[HSE06 ΔSCF on r²SCAN+rVV10 geometries] pristine (0001) facet of α-phase Al2O3, surface Al atom (bonded to 5 O; 0.6 Å below the adsorbate-free surface's top heavy atom) beside reacted Ta(NMe2)5 (split into C8H24N4Ta (on Al and O) and C2H6N (on Al)), coverage 0.73 per nm² (remark: its lab check passed, but had no case like this; its calibration, in a metal, may not carry over; other products may be lower): Al 2p3/2 core-level binding energy (CLBE, from the surface's pre-adsorption vacuum level, aligned to one measured peak) = 78.10 eV
[harmonic transition-state theory on optB88-vdW//rev-vdW-DF2] the reaction CCHC(C)O* → CCC(C)O* + H* on Mo(110) (remark: the same calculation in rev-vdW-DF2 missed its lab check on barriers): base-10 logarithm of the forward reaction rate constant in s⁻¹ at 200 °C = 3.1, base-10 logarithm of the forward reaction rate constant in s⁻¹ at 300 °C = 4.8, base-10 logarithm of the forward reaction rate constant in s⁻¹ at 400 °C = 6.1, log10 of the reverse rate constant in s⁻¹ at 300 °C, per site at unit coverages = 5.0